monoclinic InGaO3 in C2/m / DFT (r2SCAN) / calculated band-gap energy: 2.36 eV [measured: band gap 3.3 eV (β-Ga2O3 type, approximate)]
MnSb<sub>2</sub>F<sub>12</sub>, sheet, uniaxial strain of +1.5% in the sheet plane, transverse to the shortest primitive vector / HSE03 / calculated band-gap energy: 4.42 eV